Calculated properties

## Hf4FeCu3 [Pmmm]
DFT-r2SCAN results
bulk modulus B: 137 GPa

## V2W2Mo5 [P-1]
DFT-r2SCAN results
bulk modulus B: 267 GPa

## SrTiRh [P4/nmm]
DFT-r2SCAN results
bulk modulus B: 28 GPa

## CCaRu2Zn2 [P4/mmm]
DFT-r2SCAN results
bulk modulus B: 143 GPa

## B3NbZr [Cmcm]
DFT-r2SCAN results
bulk modulus B: 257 GPa

## CaMn2O6S2Sr4 [P-4m2]
DFT-r2SCAN results
bulk modulus B: 88 GPa

## ZnZr2 [Cmcm]
DFT-r2SCAN results
bulk modulus B: 100 GPa

## YIrAl4Ge2 [R-3m]
DFT-r2SCAN results
bulk modulus B: 99 GPa

## MgPd2SrZn [I-4m2]
DFT-r2SCAN results
bulk modulus B: 69 GPa

## LaNi4Y [F-43m]
DFT-r2SCAN results
bulk modulus B: 117 GPa

## Sc3Co2NiSn3 [P-62m]
DFT-r2SCAN results
bulk modulus B: 110 GPa

## C2In2Nb3Ti [P3m1]
DFT-r2SCAN results
bulk modulus B: 163 GPa

## ZrPt5Al [P4/mmm]
DFT-r2SCAN results
bulk modulus B: 212 GPa

## Ba2NiO5Pd [Cmc21]
r2SCAN+U results
bulk modulus B: 85 GPa

## MgSnF6 [R-3]
DFT-r2SCAN results
bulk modulus B: 22 GPa

## NbS8Ta4 [P63/mmc]
DFT-r2SCAN results
bulk modulus B: 96 GPa